formula	symmetry	case	measured	functional	remark	result
CrF6La	#148	-	-	a learned potential, Reuss's bound at 300 K, on a structure that the potential relaxed and DFT didn't	-	Reuss bulk modulus at 300 K by a learned potential 84 GPa
KSrPt2P2	P-3m1	-	-	r²SCAN+rVV10	-	volume 22.7 Å³ per atom
Al2ScTe4	#166	-	-	GGA-PBEsol	-	formation energy -0.60 eV per atom
alpha-BiI	C2/m	-	-	r²SCAN+D4	-	density-of-states mass of the electrons 0.45 mₑ; electrons' least distance to the next band, among the states near their edge 0.01 eV; electron mass in the lightest direction 0.12 mₑ; electron mass in the heaviest direction 3.84 mₑ; electrons' distance to the next band at their edge 0.12 eV; density-of-states mass of the holes 0.96 mₑ
KLi3I4	I-42m	-	-	r²SCAN	-	computed least direct gap 4.56 eV
BaO8Tl4V2	#97	-	-	r²SCAN	-	volume 19.9 Å³ per atom
GeKP	#160	-	-	r²SCAN+rVV10	-	volume 24.9 Å³ per atom
SeSn	#198	-	-	r²SCAN	-	magnetic moment 0.00 μB per atom
BMgRh3Si	#189	-	-	r²SCAN	-	shear modulus 87.8 GPa; Young's modulus 231 GPa
K3BN2	Pnnm	-	-	r²SCAN+rVV10	-	density 2.35 g/cm³; energy above competing phases 18 meV/atom; cohesive energy 3.69 eV/atom
ClNaPd3Te	#139	-	-	r²SCAN+rVV10	-	density 6.54 g/cm³; cohesive energy 3.83 eV/atom; states at Fermi level 0.554 per eV per atom
BiIO	#139	-	-	r²SCAN+rVV10	-	magnetic moment 0.00 μB per atom
orthorhombic FeSe2	-	-	-	r²SCAN	-	magnetic moment 0.00 μB per atom
AlCu2Ti	#225	-	-	r²SCAN	-	density 6.27 g/cm³; energy above competing phases -21 meV/atom; cohesive energy 4.35 eV/atom; states at Fermi level 0.40 per eV per atom
KTa(BO3)2	R-3	-	-	HSE	-	computed band gap 5.15 eV
AgP2	#14	-	-	r²SCAN	-	magnetic moment 0.00 μB per atom
O3W	#173	-	O3W (P21/c): density 7.16 g/cm³ (crystalline, approximate), cohesive energy 2439.8 kJ/mol, or 6.3217 eV per atom (enthalpy of atomisation at 298.15 K)	r²SCAN	-	density 8.02 g/cm³; energy above competing phases 63 meV/atom; cohesive energy 6.35 eV/atom
BeSnF4	C2	-	-	r²SCAN	-	formation energy -2.94 eV per atom
B2LaRh3	#191	-	-	r²SCAN	-	logarithmic mean energy of the phonons that couple in r2SCAN 14.5 meV; London penetration depth without defects in r2SCAN 52 nm; coherence length without defects in r2SCAN 58 nm; spread of the superconducting gap over the Fermi surface in r2SCAN 74 %; product of λ and the phonons' mean square energy in r2SCAN 543 meV²
LaBi3	Pm-3m	-	-	anisotropic Eliashberg theory in PBEsol, with spin-orbit coupling	-	superconducting temperature by anisotropic Eliashberg theory, with spin-orbit coupling 4.9 K
O3TlW	#221	-	-	r²SCAN	-	least plasma energy over polarisations 5.11 eV; share of sunlight that a flat surface absorbs 47 %; transmittance of daylight through a film 200 nm thick 19 %
As2NaSnZn4	#187	-	-	r²SCAN	-	formation energy -0.24 eV per atom
C2TiW	#166	-	-	r²SCAN	-	share of sunlight that a flat surface absorbs 40 %; plasmonic quality −ε1/ε2 at 633 nm 0.14; reflectance at 633 nm 47 %; transmittance of daylight through a film 10 nm thick 37 %; contrast of the reflectance between polarisations at 633 nm 6 points; ratio of the second-greatest to the greatest of the three principal plasma energies 1
H2Li2Pt	#139	-	-	r²SCAN+D4	-	volume 9.7 Å³ per atom
OZr3	#182	-	-	r²SCAN+rVV10, from the Fermi surface	-	mean plasma frequency 2.42 eV
AcNaO6Ti2	#38	-	-	r²SCAN	without LO-TO splitting	highest zone-center phonon 788 cm⁻¹
SrSe3	P-421m	temperature: 300	-	Boltzmann equation in PET-MAD, on a structure that the potential relaxed and DFT didn't	-	share of the lattice thermal conductivity that is tunnelling between modes at 300 K by the Boltzmann equation in a learned potential 16 %; share of the heat-carrying phonons' scattering that is by four-phonon collisions at 300 K by the Boltzmann equation in a learned potential 9 %; free path beyond which half of the heat is carried at 300 K by the Boltzmann equation in a learned potential 7.2 nm
Fr3BiBr6	P42/m	-	-	r²SCAN+rVV10	-	density 5.66 g/cm³; energy above competing phases -10 meV/atom
O9Y2Zr3	#1	-	-	r²SCAN	-	energy above competing phases 41 meV/atom
CoH6K2Li	#164	-	-	HSE	-	computed band gap 4.52 eV
Ho2S3	#71	-	Ho2S3 (δ, P21/m): density 6.06 g/cm³	r²SCAN+rVV10	-	density 5.59 g/cm³; energy above competing phases 21 meV/atom
C2Hf3NbPb2	#156	-	-	r²SCAN	-	formation energy -0.62 eV per atom